Task: estimate the PBEsol result for hexagonal zirconium cobalt arsenide Zr6CoAs2 (P-62m, no. 189) (r2SCAN structure).
Answer: ρ₀λ product along a (constant mean free path approximation) 29.4 ×10⁻¹⁶ Ω m², product of bulk resistivity and electron mean free path for current along c, with constant mean free path 7.45 ×10⁻¹⁶ Ω m² and ρ·λ (constant-MFP model, with ρ taken as 3/Tr σ) 14.8 ×10⁻¹⁶ Ω m²

Q: What does transition-state theory on r2SCAN on r2SCAN+rVV10 geometries give for one H2O molecule in FSG (SiOF) with 7 at.% F (modeled as Si36F8O68) (remark: not checked against measurements; the glass is a bond-switching model; may hold only below about 10^4 Pa; uncertain by an order of magnitude or more; a real film may be far more permeable; in some cells one of the path's saddles is unconfirmed, so the barrier may be too low)?
A: The dilute-gas permeability at 25 °C (log10 of the value in mol/(m s Pa), median of 5 cells) is -18.2.

Q: What does LDA give for rs-GaN with 33.3 cation% Er (stress-free, one quasi-random Ga32Er16N48 cell) (remark: the same calculation in r2SCAN+rVV10 missed its lab check)?
A: The energy relative to the wurtzite phase is 388.6 meV per formula unit.

Q: What does B2GP-PLYP-D3(BJ)//ωB97X-D3(BJ) give for the gas-phase DI process e⁻ + Al(NCO)3 → 2e⁻ + Al(NCO)2⁺ + NCO (remark: not checked against measurements)?
A: The 0 K thermochemical threshold energy is 12.99 eV.

Q: What does DD-PBE0 on HSE06 geometries give for the C(Si)-Au(Si) associate in diamond cubic Si (Fd-3m, no. 227) (charge 0, spin 1/2, about Cs symmetry, nucleus: C with 3 Si at 1.93 Å and 1 Au at 2.23 Å, part of the defect, 4.08 Å from the atom with the most spin)?
A: The isotropic ¹³C hyperfine coupling constant is -3.52 MHz, the ¹³C anisotropic hyperfine parameter b (A∥ = a + 2b) is 2.12 MHz and the Voronoi spin population of the atom is 0.017 electrons.

Task: estimate the ωB97X-D3(BJ) result for gaseous AuCl(CO)⁺ (doublet, cation of: carbonylchlorogold).
Answer: zero-point energy 0.235 eV, ω_min (harmonic) 39 cm⁻¹ and highest harmonic vibrational frequency 2352 cm⁻¹

Q: What does r2SCAN-D4//ωB97X-D3(BJ) give for the reaction CoOI2(g) + e⁻ → CoOI⁻(g) + I(g) (remark: not checked against measurements; a ground state's spin is unsure; an electronic state is unsure)?
A: The 0 K thermochemical threshold energy is -1.77 eV.

Task: estimate the transition-state theory on r2SCAN+rVV10 result for acetic acid adsorbed on bare cobalt(0001) (0.84 nm² cell, gas at 10 Pa).
Answer: log10(θ) at adsorption-desorption equilibrium for the intact molecule, 250 °C, reactions ignored -4.4

Q: What does r²SCAN give for an O atom (bonded to 5 In; 2.93 Å from the defect) at interstitial H (charge -1; as a hydroxyl; nearest metals In at 2.6 Å, In at 2.7 Å, In at 2.8 Å, In at 2.9 Å and In at 2.9 Å) in amorphous In-Zn oxide (In:Zn = 5:1) (remark: not checked against measurements; a learned potential made the glass; it may ionize in a larger cell; metals trap two of the electrons, and in HSE06 such forms are almost never as stable as charge +1; includes a lasting rearrangement of the glass; without the cell's charged background, about 0.2 eV higher per unit of positive charge; with the core hole its sign may differ)?
A: The initial-state ΔBE(O 1s) vs. the O mean in the defect-free film is 0.01 eV and the O 1s binding energy shift in the initial-state approximation, relative to the same atom without the defect is 0.00 eV.

Q: What does LAK on r2SCAN geometries give for a Zn atom (neighbours O at 1.87, 1.88 and 1.94 Å; H at 1.66 Å; nearest metal Zn at 3.06 Å; 1.66 Å from the defect) at interstitial H (charge 0; as H on metal; nearest metals Zn at 1.7 Å, Zn at 1.7 Å, Zn at 2.8 Å, Zn at 3.0 Å and Zn at 3.1 Å) in In-Ga-Zn oxide (amorphous, 1:3:6 metal atomic ratio) (remark: a learned potential made the glass; the structure isn't a minimum in HSE06; the isotropic part lacks core polarization; this form is never the stable one in HSE06)?
A: The isotropic value of the ⁶⁷Zn hyperfine A tensor is -35.9 MHz, the principal ⁶⁷Zn hyperfine coupling constant of smallest magnitude is -19.0 MHz, the intermediate-magnitude principal component of the zinc-67 hyperfine interaction is -37.3 MHz and the principal ⁶⁷Zn hyperfine coupling constant of largest magnitude is -51.3 MHz.

Task: estimate the r²SCAN result for an In atom (bonded to 6 O; 3.76 Å from the defect) at an O vacancy holding one H (charge -1; as H on metal; the missing O was bonded to 3 In and 1 Zn; nearest metals In at 1.7 Å, In at 2.3 Å, In at 2.5 Å, In at 2.5 Å and Zn at 3.5 Å) in amorphous In-Zn oxide (In:Zn = 1:1) (remark: such values missed their lab check, which had only other elements; a learned potential made the glass; it may ionize in a larger cell; metals trap two of the electrons, and in HSE06 such forms are almost never as stable as charge +1).
Answer: ¹¹⁵In quadrupolar coupling constant C_Q 235 MHz and asymmetry parameter η of the electric field gradient tensor 0.50

Task: estimate the r2SCAN+rVV10 result for the reaction N-H* + Hf(MeCp)2Me(OMe) → N-Hf(MeCp)2(OMe)* + CH4 (Hf(MeCp)2Me(OMe) = methoxo(methyl)bis(methylcyclopentadienyl)hafnium) on amorphous Si3N4 with 4.3 NH2 and 4.3 NH per nm² (1.16 nm² cell) (remark: its edge-sharing tetrahedra may be unusually reactive; one patch of a glass that a learned potential made; the slab has a lower form).
Answer: d_Hf-N (new bond, product state) 2.08 angstrom

Task: estimate the r2SCAN on r2SCAN+rVV10 geometries result for the reaction Si-Si + NH3 → Si-NH2 + H-Si of one molecule with one Si-Si bond in H12Si108 model of a-Si:H with 10% H (mean over 3 typical bonds) (remark: barely checked against measurements; a learned potential made the glass; some cells of the glass have a lower form; probably about 0.2 eV too low, to judge by coupled cluster on molecules; many such bonds gave no path; at some sites a higher saddle may lie on the way).
Answer: barrier height ΔE‡ relative to the infinitely separated molecule and glass 3.88 eV

Task: estimate the r²SCAN result for a Ga atom (bonded to 5 O; 3.49 Å from the defect) at interstitial H (charge -1; as H on metal; nearest metals Ga at 1.6 Å, Ga at 2.1 Å, Zn at 2.9 Å, Ga at 3.2 Å and Ga at 3.2 Å) in In-Ga-Zn oxide (amorphous, 2:1:2 metal atomic ratio) (remark: not checked against measurements; a learned potential made the glass; usually not the lowest form at this charge; without the cell's charged background, about 0.2 eV higher per unit of positive charge; with the core hole its sign may differ).
Answer: initial-state ΔBE(Ga 1s) vs. the Ga mean in the defect-free film -0.27 eV and Ga 1s binding energy shift in the initial-state approximation, relative to the same atom without the defect 0.06 eV

Task: estimate the r²SCAN result for the point defect P(Zn) in wurtzite ZnO (charge +3, C3v symmetry) (remark: further local modes may be missing).
Answer: mean separation of the defect's phosphorus atom from 4 neighbouring oxygen atoms 1.568 angstrom and net integrated spin magnetization 0 μ_B

Q: What does ωB97M-V//ωB97X-D3(BJ) give for gaseous WCl2Br (name: bromodichlorotungsten) (remark: not checked against measurements; a ground state's spin is unsure)?
A: The adiabatic ionization energy is 8.22 eV.

Task: estimate the RPBE result for Al migration by the vacancy mechanism in Cu (Fm-3m) (path: the lowest for long-range travel, on Cu's site, paired with a vacancy of Cu).
Answer: migration barrier 0.65 eV

Task: estimate the detailed balance with unit sticking on r2SCAN+rVV10//rev-vdW-DF2 result for TiBr3 adsorbed on Al-terminated γ-TiAl(110) (remark: the same calculation in rev-vdW-DF2 missed its lab check on binding energies; the energy of spin polarization is rev-vdW-DF2's; the slab's lower magnetic state isn't used).
Answer: log10 k_des(200 °C) in s⁻¹ -11.1, log10 k_des(300 °C) in s⁻¹ -6.1 and log10 k_des(400 °C) in s⁻¹ -2.6

Task: estimate the r²SCAN result for a Ga atom (with a share of the trapped electrons; neighbours O at 1.84, 1.89 and 1.92 Å; nearest metal In at 2.57 Å; 2.71 Å from the defect) at interstitial H (charge -1; as a hydroxyl; nearest metals In at 2.6 Å, Ga at 2.7 Å, In at 2.7 Å, In at 3.1 Å and Zn at 3.2 Å) in In-Ga-Zn oxide (amorphous, 10:1:1 metal atomic ratio) (remark: not checked against measurements; a learned potential made the glass; metals trap two of the electrons, and in HSE06 such forms are almost never as stable as charge +1; includes a lasting rearrangement of the glass; without the cell's charged background, about 0.2 eV higher per unit of positive charge; with the core hole its sign may differ).
Answer: initial-state ΔBE(Ga 1s) vs. the Ga mean in the defect-free film 0.25 eV and Ga 1s binding energy shift in the initial-state approximation, relative to the same atom without the defect 0.40 eV

Task: estimate the r2SCAN+rVV10 result for B-doped wurtzite AlN with B on 16.7% of cation sites ((0001) film at +3% biaxial strain, one quasi-random Al40B8N48 cell, lowest unconstrained path found for polarization reversal in 48 formula units) (remark: not checked against measurements).
Answer: ferroelectric switching barrier 71.3 meV per formula unit

Q: What does rev-vdW-DF2 give for CH3CCH on a ScSi(010) surface terminated by both Sc and Si atoms (indexed with c < a < b)?
A: The smallest bond length between C of the adsorbate and Si of the surface is 1.93 angstrom, the smallest bond length between C of the adsorbate and Sc of the surface is 2.37 angstrom, the maximum C-H bond length within the adsorbate is 1.11 angstrom and the longest intra-adsorbate C-C bond length is 1.52 angstrom.

Task: estimate the r2SCAN+rVV10 result for La,Ce-codoped polar orthorhombic (Pca2_1) Hf0.5Zr0.5O2 with La on 12.5% and Ce on 6.25% of the cation sites and compensating vacancies on 3.12% of the O sites (stress-free, one quasi-random Hf13Zr13La4Ce2O62 cell, single domain, axis 1 the long one and 3 along the polarization as counted from fluorite) (remark: not checked against measurements; the polar phase is strongly distorted).
Answer: piezoelectric constant e33 -0.70 C m⁻², piezoelectric constant e31 -0.56 C m⁻², piezoelectric constant e32 -0.79 C m⁻², piezoelectric constant e15 0.13 C m⁻² and piezoelectric constant e24 0.46 C m⁻²

Q: What does HISS + transition-state theory with a kT/h prefactor give for oxygen vacancy near the a-SiO2/a-InGaZnO4 interface (model 2) (5.3 Å into the amorphous SiO2 from interface 2, total charge 0, reaction: Si-Si + H2 → Si-H + H-Si) (remark: one path at one site in one model; may include a change elsewhere in the stack; not checked against measurements)?
A: The log10 of the zero-point-energy-corrected forward reaction frequency in Hz (s⁻¹) at 125 °C is -9.8, the log10 of the zero-point-energy-corrected forward reaction frequency in Hz (s⁻¹) at 400 °C is -0.3, the log10 of the backward rate constant in s⁻¹, including ZPE correction, at 125 °C is -33.5 and the log10 of the backward rate constant in s⁻¹, including ZPE correction, at 400 °C is -14.3.

Q: What does HSE06 on r2SCAN geometries give for a Zn atom (bonded to 4 O at 1.96 to 2.03 Å) in amorphous In-Ga-Zn oxide (In:Ga:Zn = 3:1:2) (defect-free, quenched sample 5) (remark: such values missed their lab check; a learned potential made the glass)?
A: The ⁶⁷Zn NQCC (C_Q) is -4.7 MHz.